Calculated properties

We ran r2SCAN with the coupling to phonons on L12 TiAl₃ in Pm-3m and found that its Sommerfeld coefficient γ in r2SCAN is 6.54 mJ/(mol K²).
When CaAg₂HgCl₆ in R-3 is calculated with HSE06 hybrid DFT, the theoretical band gap is 3.12 eV.
When RbCaF3 in Pm-3m is calculated with G0W0@r2SCAN, the theoretical excess of the least direct gap over the band gap by G0W0, before the exciton is 0.13 eV.
When La2Ge2S in R-3m is calculated with r2SCAN+rVV10, the formation energy is -1.44 eV per atom.
When ScP₃O₈F₂ in C2 is calculated with r2SCAN meta-GGA, the density is 1.93 g/cm³, the energy above competing phases is -9 meV/atom and the cohesive energy is 5.53 eV/atom.
When Zn₂H₄C(CO₃)₂ in Cm (element: C) is calculated with r2SCAN, initial state alone, the mean initial-state estimate of the C 1s binding energy is 284.13 eV and the range of the initial-state estimates of C 1s over the sites is 5.58 eV.
We ran r2SCAN+rVV10 on Ag₂ScGaF₁₂ in P-1 and found that its density is 4.51 g/cm³, its energy above competing phases is 25 meV/atom and its cohesive energy is 3.89 eV/atom.
When Rh3Te4 in Cmce is calculated with r2SCAN+rVV10, the magnetic moment is 0.00 μB per atom.
When Na₂Au₃Be in R-3m is calculated with r2SCAN meta-GGA, the magnetic moment is 0.00 μB per atom.
We ran Boltzmann equation in r2SCAN on Sm3Ga5SnO14 in P3 (temperature: 300) and found that its mean lattice thermal conductivity in r2SCAN at 300 K is 1.59 W/(m K), its lattice thermal conductivity in its worst direction at 300 K by the Boltzmann equation in r2SCAN is 1.37 W/(m K), its ratio of the best direction's lattice thermal conductivity to the worst's at 300 K by the Boltzmann equation in r2SCAN is 1.48, its mean width of the phonons, as a share of their frequency, in r2SCAN at 300 K is 3.2 % and its share of the lattice thermal conductivity that is tunnelling between modes at 300 K by the Boltzmann equation in r2SCAN is 34 %.
When CaCd₃O₄ in Pm-3m is calculated with r2SCAN+rVV10, the density is 7.03 g/cm³, the energy above competing phases is 2 meV/atom and the cohesive energy is 4.02 eV/atom.
When Na2LiAlF6 in Pnma is calculated with r2SCAN+rVV10, the magnetic moment is 0.00 μB per atom.
When elpasolite-type K₂LiFeF₆ in Fm-3m is calculated with r2SCAN+U, the share of the other modes' expansion at 300 K that stiffening modes cancel, by r2SCAN+U is 0.0 %.
When ScP2O6F in I-42d is calculated with r2SCAN, of the electrons alone, at long wavelengths, the refractive index is 1.599 and the birefringence is 0.039.
When KBO₂ in R-3c is calculated with r2SCAN meta-GGA, the magnetic moment is 0.00 μB per atom.
We ran r2SCAN+rVV10 on Cs2TiO3 in Cmce and found that its volume is 22.0 Å³ per atom.